Compound  Symmetry  Functional  Remark  Energy of mixing from PdPt3Se8 and PdPt3Te8 in the R-3 structure [meV/atom]
PdPt$_{3}$Te$_{5}$Se$_{3}$  #146  WC  doubtful: it includes the strain energy of another functional's geometry  6.225